Mo2SSe3 [P3m1, #156] | rev-vdW-DF2 | formation energy per atom -0.76 eV/atom
Pt3Hg3Ga2 [Pmm2, #25] | DFT (PBE) (remark: doubtful: it includes the strain energy of another functional's geometry) | formation energy per atom -0.06 eV/atom
CoPtAl2 [Pmc21] | DFT (r2SCAN) (remark: doubtful: it includes the strain energy of another functional's geometry) | formation energy per atom -0.59 eV/atom
Mg2CdWO6 [Imm2] | optB88-vdW (remark: doubtful: it includes the strain energy of another functional's geometry) | formation energy per atom -2.22 eV/atom
Ni5Cu3In4 [P3m1, #156] | DFT (PBEsol) | formation energy per atom -0.05 eV/atom
CdCuW2O8 [P2] | DFT (PBE) | formation energy per atom -1.70 eV/atom
KNaCrF5 [Cmcm, #63] | PBE+U | formation energy per atom -3.00 eV/atom
Ge2Si3C5 [R3m, #160] | DFT (PBEsol) | formation energy per atom 0.00 eV/atom
Bi2S [P-3m1, #164] | PET-OMat-S (machine-learned potential) (remark: doubtful: it includes the strain energy of another functional's geometry) | formation energy per atom -0.10 eV/atom
SiGeO4 [Cmmm] | SCAN | formation energy per atom -2.38 eV/atom
PbHgSSe [P-6m2, #187] | DFT (PBE) (remark: doubtful: it includes the strain energy of another functional's geometry) | formation energy per atom -0.25 eV/atom
Hg4SSeTe2 [P-42m, #111] | PET-OMat-S+D3(BJ) (machine-learned potential) | formation energy per atom -0.12 eV/atom
HfWGeSiO8 [P-1, #2] | DFT-LDA | formation energy per atom -2.77 eV/atom
ReMoS3Se [P3m1, #156] | DFT (PBE) (remark: doubtful: it includes the strain energy of another functional's geometry) | formation energy per atom -0.53 eV/atom
PtPdNi2Si4 [Pm, #6] | DFT-LDA (remark: doubtful: it includes the strain energy of another functional's geometry) | formation energy per atom -0.60 eV/atom
Sn2GeSeTe2 [P-3m1, #164] | PET-MAD-S 1.6 (machine-learned potential) | formation energy per atom -0.23 eV/atom
Li2Cr3TeO8 [R-3m, #166] | revTPSS (remark: doubtful: it includes the strain energy of another functional's geometry) | formation energy per atom -1.81 eV/atom
ScPS2Te2 [C2, #5] | DFT-LDA (remark: doubtful: it includes the strain energy of another functional's geometry) | formation energy per atom -0.64 eV/atom
Pb2CaI6 [P3m1, #156] | PBE+D3(BJ) | formation energy per atom -1.28 eV/atom
CoPd [P-6m2, #187] | DFT (PBE) | formation energy per atom 0.09 eV/atom
cubic perovskite barium titanate | RPBE | formation energy per atom -2.91 eV/atom [measured: BaTiO3 (P4mm): formation enthalpy = -397.6 kcal/mol (298 K)]
CaAl2HfO6 [Imm2] | DFT-LDA | formation energy per atom -3.72 eV/atom
GeSi9 [R3m, #160] | PET-OMAD-S (machine-learned potential) | formation energy per atom 0.00 eV/atom
PbSn4Se5 [I4/mmm, #139] | optB86b-vdW | formation energy per atom -0.51 eV/atom